We ran DFT-r2SCAN on an In atom (bonded to 6 O; 2.78 Å from the defect) at interstitial H (charge +1; as a hydroxyl; nearest metals Zn at 2.4 Å, In at 2.6 Å, In at 2.7 Å, In at 2.8 Å and In at 2.8 Å) in amorphous InGaZnO₄ quenched at 3 K/ps (remark: not checked against measurements; a learned potential made the glass; without the cell's charged background, about 0.2 eV higher per unit of positive charge; with the core hole its sign may differ) and found that its initial-state chemical shift of the In 1s binding energy from its mean in the defect-free film is 0.40 eV and its In 1s BE shift (initial state only, same atom, defective minus pristine) is 0.03 eV.